Task: estimate the r²SCAN result for NdNiSi2 [Cmcm].
Answer: absorption cross section per unit volume of a small sphere in water from 400 to 700 nm 15 μm²/μm³ and absorption cross section per unit volume of a small sphere in water from 700 to 1350 nm 6.9 μm²/μm³

Q: What does r²SCAN give for In3Mg3Sn2 [Pmmm]?
A: The absorption cross section per unit volume of a small sphere in water from 400 to 700 nm is 6.3 μm²/μm³ and the absorption cross section per unit volume of a small sphere in water from 700 to 1350 nm is 1.9 μm²/μm³.

Task: estimate the r²SCAN result for In5Ni2Sc4 [P2/m].
Answer: absorption cross section per unit volume of a small sphere in water from 400 to 700 nm 17 μm²/μm³ and absorption cross section per unit volume of a small sphere in water from 700 to 1350 nm 5.3 μm²/μm³

Q: What does r²SCAN give for Cu8Rh [I4/mmm]?
A: The absorption cross section per unit volume of a small sphere in water from 400 to 700 nm is 19 μm²/μm³ and the absorption cross section per unit volume of a small sphere in water from 700 to 1350 nm is 3.8 μm²/μm³.

Q: What does r2SCAN+rVV10 give for Ba2InN [Cmcm]?
A: The absorption cross section per unit volume of a small sphere in water from 400 to 700 nm is 21 μm²/μm³ and the absorption cross section per unit volume of a small sphere in water from 700 to 1350 nm is 7.9 μm²/μm³.

Q: What does r²SCAN give for AuInPd6 [P-6m2]?
A: The absorption cross section per unit volume of a small sphere in water from 400 to 700 nm is 19 μm²/μm³ and the absorption cross section per unit volume of a small sphere in water from 700 to 1350 nm is 4.7 μm²/μm³.

Q: What does r²SCAN give for CoFeRuV [Pmmm]?
A: The absorption cross section per unit volume of a small sphere in water from 400 to 700 nm is 8.5 μm²/μm³ and the absorption cross section per unit volume of a small sphere in water from 700 to 1350 nm is 3.5 μm²/μm³.

Q: What does r2SCAN+rVV10 give for BiMnSe2 [R-3m]?
A: The absorption cross section per unit volume of a small sphere in water from 400 to 700 nm is 22 μm²/μm³ and the absorption cross section per unit volume of a small sphere in water from 700 to 1350 nm is 7.9 μm²/μm³.

Q: What does r²SCAN give for IrMgRh14 [P4/mmm]?
A: The absorption cross section per unit volume of a small sphere in water from 400 to 700 nm is 7.1 μm²/μm³ and the absorption cross section per unit volume of a small sphere in water from 700 to 1350 nm is 1.5 μm²/μm³.

Q: What does r²SCAN give for AuHf6Sb2 [P-62m]?
A: The absorption cross section per unit volume of a small sphere in water from 400 to 700 nm is 15 μm²/μm³ and the absorption cross section per unit volume of a small sphere in water from 700 to 1350 nm is 4.3 μm²/μm³.

Q: What does r²SCAN give for AuCu2GaSe4 [I-42m]?
A: The absorption cross section per unit volume of a small sphere in water from 400 to 700 nm is 9.6 μm²/μm³ and the absorption cross section per unit volume of a small sphere in water from 700 to 1350 nm is 29 μm²/μm³.

Q: What does r²SCAN give for TiNbGe [I4/mmm]?
A: The absorption cross section per unit volume of a small sphere in water from 400 to 700 nm is 15 μm²/μm³ and the absorption cross section per unit volume of a small sphere in water from 700 to 1350 nm is 4.4 μm²/μm³.